Computed values

| Formula | Space group | Case | Functional | Remark | Result | expt. |
|---|---|---|---|---|---|---|
| Ba₂WO₃F₄ | No. 9 | point defect Br_F (site 3 of 4), 1 of 16 replaced | r2SCAN+SOC | doubtful: it includes the strain energy of another functional's geometry | substitution energy 3.02 eV | - |
| CaPS3 | - | C substituting for P in a sheet, 1 in 6 | DFT-PBEsol | - | net spin moment of the cell 1 μB | - |
| Ga(010) | No. 63 | t_film = 4.0 Å | TM | doubtful: it includes the strain energy of another functional's geometry | surface energy 0.97 J/m² | Ga (Cmce): mean surface energy 0.767 J/m² (283 to 293 K) |
| Nb₃CN₂(001) | No. 71 | t_film = 4.7 Å | DFT-PBEsol | - | calculated band gap 0.00 eV | - |
| CaPtZn₃(110) | No. 63 | t_film = 5.1 Å | DFT-r2SCAN | - | surface energy 0.97 J/m² | - |
| V₂WSi₂ | No. 127 | point defect Ge_Si, 1 of 12 replaced | rMS-RPBEl | - | density of states within about 0.4 eV of the Fermi level 0.733 states/eV per atom | - |
| ordered NaBr₀.₂I₀.₈ | No. 139 | - | DFT (LDA) | - | mean electron mass 0.27 electron masses | - |
| V₃Mo₃Si₂ | No. 155 | point defect Al_Si, 1 of 8 replaced | PET-MAD-S 1.6 (machine-learned potential) | - | substitution energy 0.83 eV | - |